Within r2SCAN, KCuNpS3 (space group Cmcm) is found to have a net moment of 0.50 μB per atom.
Within PBE, BaAg2Sn2 (space group I4/mmm) is found to have a net moment of 0.00 μB per atom.
Within r2SCAN, FePtO4 (space group P21/m) is found to have a net moment of 0.00 μB per atom.
Within r2SCAN, Li2LaCu4 (space group I4/mmm) is found to have a net moment of 0.00 μB per atom.
Within r2SCAN, Zr3O (space group Pmma) is found to have a net moment of 0.00 μB per atom.
Within r2SCAN, BaSrCu2As2 (space group P-3m1) is found to have a net moment of 0.00 μB per atom.
Within r²SCAN+rVV10, Bi2HgSe4 (space group C2/m) is found to have a net moment of 0.00 μB per atom.
Within r²SCAN+rVV10, Th3Pt3As4 (space group P3m1) is found to have a net moment of 0.00 μB per atom.
Ba4P2O (space group Cmce) was studied in r2SCAN, where its net moment equals 0.00 μB per atom.
Within r²SCAN+U, LiVCl3 (space group P6_322) is found to have a net moment of 0.00 μB per atom.
iron monosulfide (space group Pnnm) was studied in r2SCAN, where its net moment equals 0.00 μB per atom.
Within r2SCAN, NaCuZr2F11 (space group P-1) (remark: the magnetic order is undecided) is found to have a net moment of 0.07 μB per atom.
Within r2SCAN, half-Heusler GdPtSb is found to have a net moment of 0.00 μB per atom.
Within r2SCAN, CaLa2Sb2 (space group P4/mbm) is found to have a net moment of 0.00 μB per atom.
Within r²SCAN+U, Ra2MnCl6 (space group P-3m1) is found to have a net moment of 0.00 μB per atom.
Eu2VO4 (space group I4/mmm) was studied in r2SCAN, where its net moment equals 2.14 μB per atom.